formula  system  method  remark  result
amorphous GaZnO_x (Ga/Zn = 1/1)  O atom (bonded to 2 Ga and 1 Zn; 3.25 Å from the defect) at interstitial H (charge -1; as a hydroxyl; nearest metals Zn at 2.5 Å, Ga at 2.6 Å, Zn at 2.6 Å, Zn at 2.6 Å and Zn at 2.6 Å)  HSE06 on r2SCAN geometries  such values missed their lab check; a learned potential made the glass; it may ionize in a larger cell; metals trap two of the electrons, and in HSE06 such forms are almost never as stable as charge +1; includes a lasting rearrangement of the glass  ¹⁷O C_Q 4.80 MHz
amorphous InGaO_x (In/Ga = 1/1)  O atom (of a hydroxyl; neighbours Ga at 1.96 Å (which has 5 O), In at 2.09 Å (6 O); H at 1.008 Å; 1.01 Å from the defect) at interstitial H (charge +1; as a hydroxyl; nearest metals Ga at 2.5 Å, Ga at 2.7 Å, In at 2.7 Å, In at 2.7 Å and Ga at 2.8 Å)  LAK on r2SCAN geometries  such values missed their lab check; a learned potential made the glass; the sign means little, as η is near 1  ¹⁷O C_Q -4.77 MHz; η (EFG) 0.90